Calculated properties

Crystal & Symmetry & Case & Theory & Remark & Result & experiment \\
\hline
SnPt2Te6 & P-3m1 & -2.4% uniaxial strain along [0001], other dimensions held & PBE+D3(BJ) & - & computed band gap E$_g$ 0.00 eV & - \\
CuPt-ordered AlGaAs$_2$ & - & -0.75% [0001] uniaxial strain & SevenNet-l3i5 (machine-learned potential) & - & E(ε) − E(0) 0.390 meV per atom; uniaxial tensile stress (negative in compression) -0.705 GPa & - \\
PbSiGe$_2$ & P3m1 & - & PBE & - & lowest q = 0 optical phonon frequency ν$_{opt}$ (minus sign if imaginary) 28.96 cm⁻¹ & - \\
InB7N6P2 & Cm & at 1.5 GPa & PBE+D3(BJ) & - & ρ 3.337 g/cm^3; mean NN distance 1.561 Å; average distance from the In site to its 3 nearest neighbors 2.137 Å & - \\
FeF$_2$ (iron difluoride) & P4$_2$/mnm & - & PBEsol & not the ground state & total magnetic moment per atom 1.33 μB/atom & FeF2 (amorphous): saturation moment per atom 1.3 μB (film, approximate; saturated at high field, below 21 K, magnetization) \\
MoCrN$_2$ & P6$_3$/mmc & (0001)-plane biaxial strain: +3.6% & CHGNet 0.3.0 (machine-learned potential) & - & E(ε) − E(0) 25.92 meV per atom; average in-plane stress (tensile positive) 10.22 GPa & - \\
Sb$_4$O$_4$SeTe & C2/m & - & PBE & - & average distance from the Sb site to its 4 nearest neighbors 2.318 Å & - \\
trigonal tellurium & - & +0.75% [11$\bar{2}$0] uniaxial strain & LDA & - & lowest q = 0 optical phonon frequency ν$_{opt}$ (minus sign if imaginary) 79.16 cm⁻¹ & - \\
WNbSSe$_3$ & P3m1 & under biaxial strain of +3% in the (0001) plane, other dimensions fixed & r2SCAN & - & D(E) averaged from about 0.2 eV below to about 0.2 eV above E$_F$ 0.500 states/eV per atom & - \\
Ga3AsSb2 & I-4m2 & - & r2SCAN & - & ρ 5.452 g/cm^3; mean NN distance 2.573 Å; unit-cell parameter a 4.237 Å; c lattice constant 17.90 Å; average distance from the Ga site to its 4 nearest neighbors 2.592 Å & - \\
SrCaGaTaO6 & I-4 & +3.6% biaxial strain in the (001) plane & PBEsol & - & electron band mass 0.83 m_0 & - \\
MoC (molybdenum monocarbide) & P6$_3$/mmc & - & MACE-MPA-0 (machine-learned potential) & doubtful: it relaxed to a cell whose proportions differ from the given one's by over 8% & ΔH$_f$ 0.06 eV atom⁻¹ & MoC (simple hexagonal, P-6m2): formation enthalpy -8.4 kJ/mol (298 K) \\
GaAl2B3N6 & P3m1 & - & rev-vdW-DF2 & - & cell volume per atom 8.3 A^3/atom & - \\
SnSiO$_4$ & Cmmm & - & PBEsol & - & ρ 5.871 g/cm^3; mean NN distance 1.838 Å; unit-cell parameter a 6.273 Å; b 6.435 Å; c lattice constant 2.954 Å; average distance from the Si site to its 6 nearest neighbors 1.830 Å & - \\
Mo$_3$WO$_{12}$ & Pm & (001)-plane biaxial strain: +1% & rev-vdW-DF2 & - & longest center-to-vertex distance in the Mo coordination polyhedron 2.170 Å; lattice strain perpendicular to the (001) planes -1.549 % & - \\
AlGaSb$_2$ & Cm & under biaxial strain of +2% in the (001) plane, other dimensions fixed & r2SCAN+rVV10 & - & D(E) averaged from about 0.2 eV below to about 0.2 eV above E$_F$ 0.388 states/eV per atom & - \\
CdCTe2 & R3m & - & PET-OMAD-S (machine-learned potential) & doubtful: it includes the strain energy of another functional's geometry & ΔH$_f$ 0.79 eV atom⁻¹ & - \\
TaNbSe5 & Amm2 & - & LDA & - & D(E) averaged from about 0.2 eV below to about 0.2 eV above E$_F$ 0.618 states/eV per atom & - \\
CuAu-ordered GaInP$_2$ & P$\bar{4}$m2 & - & PBE+D3 & - & computed band gap E$_g$ 0.87 eV & GaInP2 (phase not stated): band gap 1.83 eV (p-type) \\
Bi$_2$TeSe & P3m1 & - & PET-OMAD-S (machine-learned potential) & doubtful: it includes the strain energy of another functional's geometry & ΔH$_f$ -0.25 eV atom⁻¹ & - \\
HgZnMgTe$_3$ & Imm2 & (001)-plane biaxial strain: -1% & PBEsol & - & electron band mass 0.07 m_0 & - \\
BAs (boron monoarsenide) & P6$_3$/mmc & (0001)-plane biaxial strain: -1.5% & r2SCAN+rVV10 & - & E(ε) − E(0) 12.60 meV per atom; average in-plane stress (tensile positive) -7.509 GPa & - \\
Bi$_2$Te$_3$ (dibismuth tritelluride) & R$\bar{3}$m & (0001)-plane biaxial strain: +1% & RPBE+D3 & - & computed lowest direct band-gap energy E$_{dir}$ 0.294 eV & unstrained Bi2Te3 (R-3m): smallest direct gap 0.18 eV \\
AlRuBi$_2$O$_6$ & P4/mmm & - & PBEsol & - & ΔH$_f$ -1.47 eV atom⁻¹ & - \\
SnRu$_2$Ba$_3$O$_9$ & Cmmm & - & SevenNet-l3i5 (machine-learned potential) & - & ΔH$_f$ -1.85 eV atom⁻¹ & - \\
HgSiSb$_2$ & R3m & under an applied pressure of 4.5 GPa & PBE & - & cell volume per atom 29.5 A^3/atom & - \\
hexagonal close-packed lutecium & - & - & PBE & without LO-TO splitting & maximum zone-center phonon frequency (no LO-TO splitting) 120 cm⁻¹ & - \\
LaYO3 & P-3m1 & +3.38% shear strain between [11-20] and [1-100] & PBE & - & mean NN distance 2.356 Å; shortest La–neighbor distance in the first coordination shell 2.318 Å; longest center-to-vertex distance in the La coordination polyhedron 2.744 Å & - \\
8H-carborundum & - & -4.5% [0001] uniaxial strain & r2SCAN & - & avg. transverse strain ε$_T$ 0.463 % & - \\
ReWO$_6$ & P4/mmm & under an applied pressure of 8 GPa & r2SCAN & - & D(E) averaged from about 0.2 eV below to about 0.2 eV above E$_F$ 0.156 states/eV per atom & - \\
YNbO$_4$ (yttrium orthoniobate) & Cmmm & - & PBE & - & longest center-to-vertex distance in the Y coordination polyhedron 2.312 Å & - \\
Li$_5$In$_3$O$_4$ & P2 & - & PBE & - & ΔH$_f$ -1.29 eV atom⁻¹ & - \\